Calculated properties

| Crystal | Space group | System | Functional | Remark | Result |
|---|---|---|---|---|---|
| Y6WO12 | R-3 | point defect O_i, in the growth that favours it most | r2SCAN with HSE06 band edges | - | formation energy (charge +2, Fermi level at VBM) 0.64 eV |
| HfOS | P2_13 | point defect S_O, in the growth that favours it most | r2SCAN with HSE06 band edges | further charges may be stable | formation energy (charge +3, Fermi level at VBM) 0.43 eV; formation energy (charge +1, Fermi level at VBM) 0.89 eV |
| V2O3(SeO4)2 | C2/c | Si on V's site, in equilibrium with the phases into which the crystal would decompose | r2SCAN with HSE06 band edges | - | formation energy (charge +3, Fermi level at VBM) -1.35 eV; formation energy (charge +2, Fermi level at VBM) -0.86 eV; formation energy (charge 0, Fermi level at VBM) 2.75 eV; formation energy (charge -1, Fermi level at VBM) 5.78 eV |
| MgHgTe2 | I-42d | Mn on Mg's site, in the growth that favours it most | r2SCAN+rVV10 with HSE06 band edges | - | formation energy (charge +2, Fermi level at VBM) 0.43 eV; formation energy (charge +1, Fermi level at VBM) 0.00 eV; formation energy (charge 0, Fermi level at VBM) 0.04 eV |
| Mg3Nb2O8 | Cmce | point defect v_Mg, site 8e at 0.25 0.13 0.25, in the growth that favours it most | r2SCAN with HSE06 band edges | - | formation energy (charge +3, Fermi level at VBM) 2.04 eV |
| BaBi2O4 | C2/m | Ba on Bi's site, site 4i at 0.1 0 0.81, in the growth that favours it most | r2SCAN+rVV10 with HSE06 band edges | further charges may be stable | formation energy (charge 0, Fermi level at VBM) 1.86 eV; formation energy (charge -1, Fermi level at VBM) 3.19 eV |
| BaSiN2 | Cmce | interstitial Ba, in the growth that favours it most | r2SCAN with HSE06 band edges | further charges may be stable | formation energy (charge +2, Fermi level at VBM) 2.10 eV; formation energy (charge +1, Fermi level at VBM) 4.73 eV; formation energy (charge 0, Fermi level at VBM) 7.83 eV |
| Mg2NF | I4_1/amd | point defect S_F, in the growth that favours it most | r2SCAN with HSE06 band edges | further charges may be stable | formation energy (charge 0, Fermi level at VBM) 3.17 eV; formation energy (charge -1, Fermi level at VBM) 4.58 eV |
| MgHg3S4 | P-43m | point defect Hg_i, in the growth that favours it most | r2SCAN+rVV10 with HSE06 band edges | further charges may be stable | formation energy (charge +2, Fermi level at VBM) -1.03 eV; formation energy (charge +1, Fermi level at VBM) 0.31 eV; formation energy (charge 0, Fermi level at VBM) 1.67 eV |
| orthorhombic perovskite BiInO3 | Pna2_1 | point defect Bi_In, in the growth that favours it most | r2SCAN with HSE06 band edges | further charges may be stable | formation energy (charge +1, Fermi level at VBM) -0.60 eV; formation energy (charge 0, Fermi level at VBM) 0.64 eV |
| Ca6HfO8 | Fm-3m | point defect Ca_Hf, in the growth that favours it most | r2SCAN with HSE06 band edges | further charges may be stable | formation energy (charge -1, Fermi level at VBM) 4.71 eV; formation energy (charge -2, Fermi level at VBM) 6.65 eV |
| Y4Ga2O9 | P2_1/c | point defect O_i, in the growth that favours it most | r2SCAN with HSE06 band edges | - | formation energy (charge +3, Fermi level at VBM) 0.90 eV; formation energy (charge +2, Fermi level at VBM) 0.48 eV; formation energy (charge +1, Fermi level at VBM) 0.44 eV |
| orthorhombic Ba2SiO4 | - | point defect Cl_O, site 4c at 0.19 0.25 0.43, in the growth that favours it most | r2SCAN with HSE06 band edges | further charges may be stable | formation energy (charge +1, Fermi level at VBM) -1.31 eV |
| orthorhombic perovskite PrInO3 | - | point defect N_O, site 8d at 0.2 0.56 0.69, in the growth that favours it most | r2SCAN with HSE06 band edges | - | formation energy (charge +2, Fermi level at VBM) 0.35 eV |
| GeSi3O8 | P3221 | interstitial H, in the growth that favours it most | r2SCAN with HSE06 band edges | - | formation energy (charge +1, Fermi level at VBM) -2.27 eV; formation energy (charge 0, Fermi level at VBM) 1.74 eV |
| Ca2HfO4 | Pbam | vanadium on the Hf site, in the growth that favours it most | r2SCAN with HSE06 band edges | - | formation energy (charge +1, Fermi level at VBM) -1.73 eV; formation energy (charge 0, Fermi level at VBM) 0.49 eV; formation energy (charge -1, Fermi level at VBM) 3.94 eV; formation energy (charge -2, Fermi level at VBM) 8.66 eV |